First-principles data

Task: estimate the DD-r2SCANH result for a neutral vacant Sb site (VSb) in Mg2ScSbO6 (R3, no. 146) (40-atom simulation cell).
Answer: computed electronic gap between occupied and empty levels 2.170 eV, M_tot per cell 5 Bohr magnetons and maximum spin magnetic moment on a single atom 0.725 Bohr magnetons

Q: What does HSE give for Te incorporated on the Bi sublattice (TeBi) in CsNa2Bi (P-3m1, no. 164) (1 out of 8)?
A: The computed electronic gap between occupied and empty levels is 0.000 eV.

Task: estimate the WC result for Bi incorporated on the Hf sublattice (BiHf) (site 2 of 2) in HfSnO4 (Pmmm, no. 47) (1 out of 4).
Answer: computed electronic gap between occupied and empty levels 0.000 eV

Task: estimate the GGA-PBEsol result for a neutral vacant In site (VIn) (site 5 of 6) in In3PSb2 (P3m1, no. 156) (36-atom simulation cell).
Answer: computed electronic gap between occupied and empty levels 0.000 eV

Q: What does GGA-PBEsol give for a neutral vacant Ga site (VGa) (site 4 of 4) in InGa4Al3N8 (Pm, no. 6) (64-atom simulation cell)?
A: The computed electronic gap between occupied and empty levels is 0.203 eV.

Task: estimate the HSE result for a neutral Cs vacancy (next to 3 Br and 3 Cl) in Cs3ClBr2 (P-3m1) (24-atom cell) (remark: doubtful: the run may have ended in a false, metastable or unconverged electronic or spin state).
Answer: computed electronic gap between occupied and empty levels 0.000 eV

Task: estimate the DD-RSH-CAM result for a neutral vacant Al site (VAl) (site 1 of 2) in Al2TaNbO8 (Cm, no. 8) (36-atom simulation cell).
Answer: computed electronic gap between occupied and empty levels 4.371 eV, M_tot per cell 3 Bohr magnetons and maximum spin magnetic moment on a single atom 0.819 Bohr magnetons

Task: estimate the optB88-vdW result for Te incorporated on the As sublattice (TeAs) (site 1 of 3) in SrPt4As6 (C2/c, no. 15) (1 out of 24).
Answer: computed electronic gap between occupied and empty levels 0.000 eV

Q: What does r2SCAN+D4 give for In8P3As2Sb3 (Cm, no. 8)?
A: The computed electronic gap between occupied and empty levels is 0.015 eV.

Q: What does LDA give for Sn incorporated on the Sb sublattice (SnSb) in ordered InAs0.75Sb0.25 (P1, no. 1) (1 out of 4)?
A: The computed electronic gap between occupied and empty levels is 0.000 eV.

Q: What does r²SCAN give for O incorporated on the F sublattice (OF) (site 1 of 3) in CaPdF5 (C2/c, no. 15) (3.33% O doping) (remark: doubtful)?
A: The computed electronic gap between occupied and empty levels is 0.041 eV.

Q: What does HSE give for Pb substituting for In in ScInS2 (R-3m) (1 in 7)?
A: The computed electronic gap between occupied and empty levels is 0.000 eV.